Calculated properties

## GaN, Sc dopant on a Ga site adjacent to a Ge dopant on a Ga site, q = +1
r2SCAN results
remark: such values missed their lab check, which had only other elements
initial-state contribution to the Ga 2p XPS binding-energy shift from the pristine crystal, averaged over 4 atoms 2.8 Å from the defect centre: 0.49 eV
ΔE_B(Ga 2p) w.r.t. perfect bulk (initial-state approx., 1 atom, 3.6 Å from defect center): 0.30 eV
initial-state Ga 2p BE shift vs. pristine bulk (one atom at 4.2 Å from the defect center, lower-valued of 2 distinct environments there): 0.27 eV
initial-state ΔE_B(Ga 2p) w.r.t. perfect crystal (avg. of 3 atoms at r = 4.2 Å from defect center, higher-valued of 2 site types at this r): 0.47 eV
ΔE_B(Ga 2p) w.r.t. perfect bulk (initial-state approx., 1 atom, 4.8 Å from defect center): 0.43 eV

## β-Si3N4(0001) facet functionalized with F at 6.0/nm² and NH at 6.0/nm², ligand transfer F* + HBr → Br* + HF, which hands Br to a top Si atom (originally bonded to 3 N and 1 F), simulation cell with a 1.50 nm² cross-section parallel to the surface
ωB97M-V//r2SCAN+rVV10 with a CCSD(T) cluster correction results
remark: r2SCAN+rVV10 missed its lab check on barriers
intrinsic activation energy (relative to the adsorbed reactant): 2.40 eV
TS energy relative to separated reactants: 2.13 eV
E_a,rev (from the adsorbed products): 1.62 eV
effective activation energy E_a,eff (largest uphill climb from any state to a later one, desorption included): 2.40 eV

## hydroxyl-terminated monoclinic HfO2(-111) with 2.3 terminal and 2.3 bridged OH per nm², band of the C-C stretch of CH bonded to two C and Ru (mixed with the bend of CH bonded to two C and Ru; the higher in wavenumber of 2 such; 2 modes per cell) at the reacting site after the step O-H* + RuCp2 → O-Ru(C5H5)* + CpH, cell covering 1.3 square nanometres
rev-vdW-DF2 results
remark: the product may have lower forms
average length of the stretching bonds: 1.439 Å

## amorphous Ga-Zn oxide (Ga:Zn = 1:2), Zn atom (bonded to 4 O; 3.07 Å from the defect) at an O vacancy holding one H (charge +1; as H on metal; the missing O was bonded to 1 Ga and 3 Zn; nearest metals Ga at 1.8 Å, Zn at 2.0 Å, Zn at 2.3 Å, Zn at 3.1 Å and Ga at 3.4 Å)
HSE06 on r2SCAN geometries results
remark: such values missed their lab check; a learned potential made the glass; includes a lasting rearrangement of the glass
⁶⁷Zn C_Q: 11.9 MHz

## clean Cu(111) surface, C atom (bonded to H, 2 C and In; one of 3 alike) of intact adsorbed InCp, adsorbed at an areal density of 1.14/nm²
r2SCAN+rVV10 results
d_C-H: 1.08 Å
shortest C–C bond length: 1.42 Å
longest C–C bond length: 1.43 Å
d_C-In: 2.49 Å
z − z(top heavy atom of the adsorbate-free surface): 4.3 Å

## β-Ga2O3 in C2/m, Ti on Ga's site next to a vacancy of O, on the Ga site with 6 O neighbours at a mean 2.00 Å and the O site with 4 Ga neighbours at a mean 2.01 Å, net spin 1 μB at charge +2 and 0 μB at charge +1, in a metastable form at charge +1
r2SCAN results
remark: one charge is never the lowest (negative U); it has rearranged away from the named sites; the pair isn't bound at some charges
ΔQ (+2/+1): 12.33 amu^½ Å
largest single-atom relaxation between charge states +2 and +1: 1.37 Å

## zircon-type ZrSiO4, Mn interstitial, each chemical potential set to the energy per atom of the pure element
HSE06 results
remark: a lower state may be missing; a hybrid suits this metal reservoir poorly; not checked against measurements
defect formation energy at mid-gap: 1.41 eV
equilibrium charge state for a mid-gap Fermi level: 2 e
defect formation energy at the valence band maximum (q = +4): -7.67 eV
defect formation energy at the valence band maximum (q = +3): -6.95 eV
defect formation energy at the valence band maximum (q = +2): -5.05 eV
defect formation energy at the valence band maximum (q = +1): -0.87 eV

## interstitial oxygen near the SiO2-on-Si0.75Ge0.25(001) interface, Si0.75Ge0.25 strained to Si, Si0.75Ge0.25, 1.8 Å from interface 1, bonding to Si: 2 at charge 0, 2 at charge -2
r2SCAN results
remark: one site in one model; one charge is only metastable; its rebonding leaves an atom further out short of a bond; its depth differs with its charge; the same calculation in HSE06 missed its lab check
Fermi level position above the Si0.75Ge0.25 VBM where the stable charge state changes between -1 and -2: 0.80 eV

## interstitial H near the interface of SiO2 on relaxed Si0.25Ge0.75(001), 2.8 Å into the amorphous SiO2 from interface 2, bonded to 1 Ge at charge +1, bonded to 1 H at charge -1, Fermi level at the VBM of Si0.25Ge0.75, against H2 molecules
HSE06 results
remark: one site in one model; the defect moves or rebonds away from this site; not checked against measurements
formation energy, charge state 0: 0.92 eV
formation energy, charge state -1: 1.18 eV

## thermal ALD of MoSi2 on Si-terminated hexagonal MoSi2(10-11) from MoCl5, then SiHCl3, then H2, doses: 10 Pa for 2 s then 100 Pa for 10 s then 100 Pa for 10 s, with 5 s purges
a mean-field microkinetic model on optB88-vdW//rev-vdW-DF2 (worse than guessing on published processes) results
remark: this model missed its lab check; some by-products' volatility is assumed; saturation is unsure, as dense layers rebuild the surface; etching; that may be false, as this functional puts deposition too far uphill; the amount may depend on the film's assumed reach
net per-cycle Mo growth at 300 °C: -1.9 atoms/nm²
net per-cycle Si growth at 300 °C: -3.7 atoms/nm²
net per-cycle Mo growth at 400 °C: -5.0 atoms/nm²
net per-cycle Si growth at 400 °C: -10 atoms/nm²

## hydrogen loss from adsorbed CH3CHNCH3 (CH3CHNCH3* → CH3CNCH3* + H*) on the Ni/Si-terminated NiSi(010) slab with bulk axes b < a < c
harmonic transition-state theory on RPBE//rev-vdW-DF2 results
log₁₀ of the forward rate constant k_f (s⁻¹) at 200 °C: 7.7
log₁₀ of the forward rate constant k_f (s⁻¹) at 300 °C: 8.8
log₁₀ of the forward rate constant k_f (s⁻¹) at 400 °C: 9.5
300 °C reverse rate constant per site at unit coverages, log10(k/s⁻¹): 6.4
log10 γ at 300 °C, γ = reaction probability per gas-surface collision: -1.2

## surface step Rh(acac)2* + O* → Rh(acac)* + CH3C(O)2CHC(CH3)O* on the rhodium (100) surface, acac: acetylacetonate
harmonic transition-state theory on r2SCAN+rVV10//rev-vdW-DF2 results
remark: the same calculation in rev-vdW-DF2 missed its lab check on barriers; the barrier may be too low, as DFT didn't follow the whole path; DFT didn't follow the whole path
log10(k_f/s⁻¹) at 200 °C, per site at unit coverages: -7.9
log10(k_f/s⁻¹) at 300 °C, per site at unit coverages: -4.0
log10(k_f/s⁻¹) at 400 °C, per site at unit coverages: -1.2
300 °C reverse rate constant per site at unit coverages, log10(k/s⁻¹): 0.7

## alpha-quartz SiO2, Ge dopant on a Si site adjacent to a C dopant on a Si site, net spin moment: 1 μB for charge -1, 0 μB for charge -2
DD-r2SCAN results
remark: one charge is never the lowest (negative U); the same atoms are lower as another defect; such barriers missed their lab check, and real ones can be far lower
classical electron-capture energy barrier from the crossing of the configuration-coordinate curves, initial charge -1: 0.01 eV
non-radiative electron-capture barrier by Marcus theory, starting from charge state -1: 0.01 eV

## (111) face of TiN with NH filling all positions of the missing next nitrogen layer, O atom (in HO2; bonded to O, and to Ti of the surface) of reacted O3 (split into HO2 (with H from the slab, on Ti) and O (on Ti)), adsorbed at an areal density of 1.08/nm²
r2SCAN ΔSCF on r2SCAN+rVV10 geometries results
remark: not checked against measurements; an idealized termination; other products may be lower
core-level O 1s binding-energy shift (relative to O bonded to 2 O in gaseous O3, after adding the adsorbate-free surface's work function): -13.89 eV
initial-state part of the O 1s shift (relative to O bonded to 2 O in gaseous O3, after adding the adsorbate-free surface's work function): -9.93 eV
final-state (screening) part of the O 1s shift (relative to O bonded to 2 O in gaseous O3, after adding the adsorbate-free surface's work function): -3.96 eV

## amorphous In-Ga oxide (In:Ga = 1:2), O atom (bonded to 1 In and 2 Ga; 3.93 Å from the defect) at an O vacancy holding one H (charge -1; as H on metal; the missing O was bonded to 2 In and 1 Ga; nearest metals In at 1.9 Å, In at 1.9 Å, Ga at 1.9 Å, In at 3.3 Å and Ga at 3.5 Å)
r2SCAN results
remark: such values missed their lab check; a learned potential made the glass; metals trap two of the electrons, and in HSE06 such forms are almost never as stable as charge +1
C_Q(¹⁷O): 4.60 MHz
EFG asymmetry parameter η: 0.55

## bimolecular gas-phase abstraction step GeH3 + AlCl3 → GeH3Cl + AlCl2
PBE0-D3(BJ)//ωB97X-D3(BJ) results
heat of reaction ΔH at 298 K: 65.5 kJ/mol